DFT results

formula & symmetry & system & theory & out-of-plane strain normal to (11-20) [%] \\
\hline
Al6P2AsSb3 & P3m1 & -1.5% biaxial strain in the (11-20) plane & r²SCAN & 1.007 \\
molybdenum monophosphide (MoP) & P-6m2 & (11-20) plane strained biaxially by -2% & r²SCAN & 1.682 \\
SnInAlSrO6 & R3 & (11-20) plane strained biaxially by +2% & r²SCAN & -0.939 \\
ordered Zn0.5Hg0.5Te & P3m1 & (11-20) plane strained biaxially by +3% & r²SCAN & -2.378 \\
RuLiF6 & P312 & (11-20) plane strained biaxially by +3% & HSE & -1.544 \\
SnMgPb2Te4 & R3m & (11-20) plane strained biaxially by +1% & HSE & -0.866 \\
wurtzite beryllium sulphide & - & (11-20) plane strained biaxially by +0.75% & r²SCAN & -0.341 \\
Hg4Se3Te & R3m & +1.2% biaxial strain in the (11-20) plane & r²SCAN & -1.235 \\
InY2RbS4 & P-6m2 & (11-20) plane strained biaxially by -1% & r²SCAN & 0.684 \\
hexagonal diamond elemental silicon & P6_3/mmc & (11-20) plane strained biaxially by +2% & HSE & -0.831 \\
wurtzite gallium(III) phosphide & P6_3mc & (11-20) plane strained biaxially by -1.5% & r²SCAN & 0.861 \\
V2SnSrO8 & P-3m1 & (11-20) plane strained biaxially by -3% & r²SCAN & 2.615 \\
YSH & P6_3/mmc & (11-20) plane strained biaxially by -2% & HSE & 0.965 \\
GaCdSbS & R3m & (11-20) plane strained biaxially by -2.4% & HSE & 1.731 \\
w-boron nitride & - & (11-20) plane strained biaxially by +1% & r²SCAN & -0.192 \\
Sr2PdCu & R3m & -1% biaxial strain in the (11-20) plane & r²SCAN & 0.619 \\